the gas-phase dissociation AlCl(OH)⁺ → Al(OH)⁺ + Cl
functional: ωB97M-V//ωB97X-D3(BJ)
remark: not checked against measurements
dissociation energy D_0: 4.44 eV

low-density a-InGaZnO4 (ρ = 5.24 g/cm³), O atom (bonded to 1 In, 1 Ga and 1 Zn at 1.84 to 2.08 Å) (the lower in coupling of 2 such), defect-free quenched configuration #5
functional: DFT-r2SCAN
remark: such values missed their lab check; a learned potential made the glass; the sign means little, as η is near 1
¹⁷O NMR quadrupolar coupling parameter C_Q: -4.70 MHz
asymmetry ηQ of the quadrupole coupling tensor: 0.99

the reaction SiFI3* → SiI3* + F* on Si-terminated MnP-type RhSi(011) (axes b < a < c)
functional: optB88-vdW//rev-vdW-DF2
remark: the same calculation in rev-vdW-DF2 missed its lab check; the path may rise further; only an estimate, as no saddle converged; a reactant or product has no intact minimum; further bonds break past the saddle
activation energy from the adsorbed reactant: 0.36 eV
transition-state energy referenced to the vapour-phase reactant: -0.62 eV

bare NiSi(010), in the setting Pnma, whose b is the shortest axis versus amorphous SiO2 with 4.1 OH per nm², initial uptake of MoCl5 after the inhibitor aniline (100 Pa; a full layer wherever it stays), 10 Pa precursor partial pressure
functional: transition-state theory on optB88-vdW//r²SCAN+rVV10 (no better than guessing on published processes)
remark: r2SCAN+rVV10 missed its lab check on sticking probabilities; first steps on ideal surfaces, not a film's selectivity; one patch of a glass that a learned potential made; the limits are for a further step that takes 1 s or no time; the slab has a lower form; this approach missed its lab check on selectivity; uptake on NiSi(010) is rough; uptake on SiO2 may be too low
lower limit of log10 of the uptake rate on NiSi(010) over that on SiO2 at 400 °C: -1.4
lower limit of log10 of the uptake rate on NiSi(010) over that on SiO2 at 550 °C: -3.7
upper limit of the base-10 logarithm of the uptake rate on NiSi(010) relative to SiO2 at 400 °C: 0.4
upper limit of the base-10 logarithm of the uptake rate on NiSi(010) relative to SiO2 at 550 °C: 1.0

second intermediate species in Si–N bond rupture via H3PO4 attack on Si(NH2)(OH)2-N(SiH3)2 (a molecular model of silicon nitride) in water, 3 further explicit waters, etchant at 1 mol/L, associative path; at this point: adduct
functional: ωB97M-V/SMD//B3LYP-D4
Si-N Wiberg bond order (bond to the leaving group): 0.41
net atomic charge of the silicon centre from intrinsic atomic orbitals: 1.84 e
IAO charge on the leaving N: -1.10 e

α-cristobalite SiO2 (101) with silanol number αOH = 4.9 nm⁻² (single silanols), surface O atom (bonded to Si; accepting an H bond from N, accepting an H bond from O; 0.5 Å below the adsorbate-free surface's top heavy atom) beside reacted Hf(NEtMe)4 (turned into C12H34HfN4 (with H2 from the slab, on O)), adsorbate coverage of 0.61 per nm²
functional: r²SCAN on r²SCAN+rVV10 geometries
remark: other products may be lower
ground-state partial charge on O from Bader analysis: -1.54 e
O Bader charge (core-hole state, incl. hole charge): -0.86 e

Mo substituting for one Si atom at a depth of 0.4 Å in Si-terminated TaSi2(10-12)
functional: r²SCAN+rVV10 on rescaled rev-vdW-DF2 geometries
remark: the same calculation in rev-vdW-DF2 missed its lab check on pure metals
formation energy of substitutional Mo on the Si site (referenced to the elemental solids): 2.31 eV
impurity segregation energy, E(this site) − E(same site type 4.2 Å deep): 0.08 eV

Si (Fd-3m), periodically ordered alloy containing 1 As_Si per 16 Si lattice sites, F-43m Si15As cell, zero net charge, [111] tensile loading, transverse and shear stresses relaxed
functional: DFT-r2SCAN
relative change in volume ΔV/V0 under 1% tensile strain: 0.5 %
relative change in volume ΔV/V0 under 2.5% tensile strain: 1.3 %
relative change in volume ΔV/V0 under 5% tensile strain: 2.9 %
relative change in volume ΔV/V0 under 7.5% tensile strain: 4.7 %
relative change in volume ΔV/V0 under 10% tensile strain: 6.5 %
relative change in volume ΔV/V0 under 12.5% tensile strain: 8.6 %

gaseous In(CH2tBu)Cl2, name: dichloro(neopentyl)indium
functional: ωB97M-V//ωB97X-D3(BJ)
remark: not checked against measurements; the ion is at best metastable
IE_ad: 9.16 eV

zinc-blende GaAs, Si(As) defect, charge-state-specific ground-state geometry
functional: DD-r²SCAN
relaxation volume ΔV_rel of the -1 charge state, Fermi energy at the valence band edge: -0.7 Å³
defect relaxation volume in charge state -1 at EF = E_CBM: -19.0 Å³
dΔE_f/dε for (001) in-plane biaxial strain (positive in tension), q = -1, εF = 0 at the VBM: 4 meV/%
strain derivative of the defect formation energy under uniaxial tension along [110], charge state -1, Fermi level at the VBM: 2 meV/%

decomposition of chemisorbed or physisorbed CH3CH(CH3)NH to surface-bound CH3CH(CH3)N and H on Ni/Si-terminated NiSi(111)
functional: optB88-vdW//rev-vdW-DF2
remark: not checked against measurements
ΔE_rxn (species adsorbed separately): -0.36 eV

dissociative ionization of gaseous Mo(CO)2(NH3) by electron impact to give Mo(CO)(NH3) + CO⁺ + 2 e⁻
functional: ωB97M-V//ωB97X-D3(BJ)
remark: not checked against measurements; a ground state's spin is unsure
0 K thermochemical threshold energy: 15.92 eV

a-InGaZnO (In:Ga:Zn = 5:1:3), Zn atom (bonded to 4 O; to 5 O without the defect; 2.56 Å from the defect) at an O vacancy (charge 0; the missing O was bonded to 2 In and 2 Zn; nearest metals In at 1.4 Å, Zn at 1.8 Å, Zn at 2.6 Å, In at 2.6 Å and Zn at 3.1 Å)
functional: LAK on r²SCAN geometries
remark: such values missed their lab check; a learned potential made the glass
⁶⁷Zn C_Q: 36.5 MHz

amorphous Al2O3 with 7.2 F per nm², surface F atom (bonded to Al, and to Hf of the adsorbate; 0.5 Å below the adsorbate-free surface's top heavy atom; one of 2 alike) beside reacted HfCl4 (split into Cl3Hf (on F and O) and Cl (on Al)), coverage 0.90 per nm²
functional: PBEsol ΔSCF on r²SCAN+rVV10 geometries
remark: its lab check passed, but had no case like this; one small patch, and a learned potential made the glass; the surface is metastable, as it has a lower form; other products may be lower
F 1s XPS peak position on a binding-energy scale zeroed at the adsorbate-free surface's vacuum level and calibrated with one measured line: 692.91 eV

beta-Si3N4 (P63/m), B on Si's site next to Ti on Si's site, charge -1, Cs symmetry, local vibrational mode: the highest of 3, mostly of atoms other than the defect's B, in a phonon gap
functional: HSE06 at r²SCAN's lattice
remark: its lab check passed, but had no case like this
harmonic wavenumber: 801 cm⁻¹

bare Mo(110), reaction CHO2* → H* + CO2 at a full inhibitor layer of HCOOH (bound by HCOOH → CHO2* + ½ H2; 7.2 per nm²), 1.54 nm² cell
functional: rev-vdW-DF2//r²SCAN+rVV10
remark: r2SCAN+rVV10 missed its lab check on layers' densities and losses; a higher saddle may lie on the way
kinetic barrier: 1.48 eV